We ran PBEsol on LaScSi2O7 (C2) (+1.6% biaxial strain in the (010) plane) and found that its CBM effective mass is 2.19 m₀. When rhombohedral ScAl₃O₆ (R3) is calculated with LDA, the mean atomic volume is 9.0 Å^3/atom. When trigonal MgCd₂Zn₃Se₆ (P31m) is calculated with PET-OMat-S+D3(BJ) (machine-learned potential), the mean atomic volume is 25.1 Å^3/atom. We ran PBEsol on HfZrO4 (C2/m) (on the lattice of HfTiO4) (remark: without LO-TO splitting) and found that its highest Γ-point phonon frequency is 908 cm-1. When orthorhombic Au₂Cu₂In₃Sn (Pmm2) is calculated with PET-OMat-S (machine-learned potential), the formation energy from the elements is -0.09 eV/atom. When trigonal Ga₅AlN₆ (P31m) (ε_biax = +1.5% in the (0001) plane) is calculated with r2SCAN, the mean atomic volume is 11.5 Å^3/atom. When orthorhombic ZrW₃Si₄ (Pmm2) (+0.5% uniaxial strain parallel to [010]) is calculated with PBEsol, the a is 3.088 Å, the cell parameter along the b axis is 7.698 Å, the lattice parameter c is 5.158 Å, the calculated density is 10.23 g/cc, the mean nearest-neighbour distance is 2.551 Å and the minimum first-shell distance around W is 2.491 Å. We ran PBE on orthorhombic In₇GaP₄As₄ (Pmm2) (ε_biax = +1.6% in the (001) plane) and found that its energy difference ΔE with respect to the unstrained lattice is 3.037 meV/atom and its half-trace of the in-plane stress tensor (compression negative) is 1.136 GPa.